HSE06 ΔSCF on r²SCAN+rVV10 geometries run on bare 4H-SiC(11-20), C atom (in CH3In; bonded to 3 H and In) of reacted InMe3 (split into CH3In (on C and Si), CH3 (on Si) and CH3 (on C)), coverage 0.93 per nm² (remark: not checked against measurements; other products may be lower) finished: shift in carbon 1s binding energy from that of carbon bonded to 3 H and In in trimethylindium vapour = -0.51 eV
RPBE//rev-vdW-DF2 run on reaction MoO2(acac)2* → MoO(acac)2* + O* on Mo(111), acac: acetylacetonate (remark: this method puts whole depositions too far uphill) finished: reaction energy with each species adsorbed separately = -0.48 eV
HSE06 run on N_O near the Al2O3/GaN(0001) interface, 1.8 Å into the amorphous Al2O3 from interface 2, the N face, (000-1), of GaN against Al2O3, at a site bonded to 3 Al (remark: one site in one model; shallow levels aren't counted; includes a wider rearrangement of the stack; the defect moves or rebonds away from this site) finished: stable charge state q at E_F = E_V (GaN) = 2 e, q (E_F at GaN CBM) = -1 e
PBEsol run on polar orthorhombic (Pca21) Hf0.75Zr0.25O2 with Mg on 3.12% of the cation sites and compensating vacancies on 1.56% of the O sites, stress-free, one quasi-random Hf23Zr8MgO63 cell, single domain, axis 1 the long one and 3 along the polarization as counted from fluorite (remark: not checked against measurements) finished: elastic modulus C11 = 367 GPa, elastic modulus C22 = 380 GPa, elastic modulus C33 = 379 GPa, elastic modulus C23 = 127 GPa, elastic modulus C13 = 114 GPa, elastic modulus C12 = 144 GPa